Simulation summary

crystal; space group; case; functional; remark; specific surface energy [J/m²]
ScAu2Al; Fm-3m; (110) surface, 9.2 Å film; MS-B86bl; doubtful: it includes the strain energy of another functional's geometry; 1.16
Pt5Cu4; I4/mmm; (100) surface, 16.1 Å film; LDA; doubtful: it includes the strain energy of another functional's geometry; 2.31
IrPt2Sn4; R-3m; (11-20) surface, 10.6 Å film; r²SCAN; -; 1.08
Zr4TaC4; I4/m; (100) surface, 7.3 Å film; SevenNet-0 (machine-learned potential); -; 1.94
Hf2VN3 (10-10) surface; No. 164; 10.8 Å film; SevenNet-l3i5 (machine-learned potential); -; 2.03
PdNiAu6 (100) surface; No. 139; 10.1 Å film; LDA; doubtful: it includes the strain energy of another functional's geometry; 1.91
VAu (010) surface; No. 11; 8.2 Å film; r²SCAN+SOC; -; 1.43
Pd2SnP (100) surface; No. 62; 13.8 Å film; HSE06; doubtful: it includes the strain energy of another functional's geometry; 0.98
WRu5 (10-10) surface; No. 189; 8.2 Å film; HSE06; doubtful: it includes the strain energy of another functional's geometry; 3.59
Mg5ZnGa6; Immm; (001) surface, 6.3 Å film; SevenNet-l3i5 (machine-learned potential); -; 0.44
ScCu2Al (110) surface; No. 225; 8.7 Å film; HSE06; doubtful: it includes the strain energy of another functional's geometry; 1.57
Lu2Te3 (001) surface; No. 70; 18.9 Å film; SOGGA; doubtful: it includes the strain energy of another functional's geometry; 0.43
KO (110) surface; No. 64; 9.6 Å film; r²SCAN+D3(BJ)-ATM; -; 0.50
MgZnS2 (11-20) surface; No. 156; 9.7 Å film; HSE12; doubtful: it includes the strain energy of another functional's geometry; 0.50
IrBiSe; P213; (001) surface, 9.4 Å film; PET-OMAD-S+D3(BJ) (machine-learned potential); -; 1.55
Cs2AsF5; I4mm; (100) surface, 16.5 Å film; r²SCAN; -; 0.19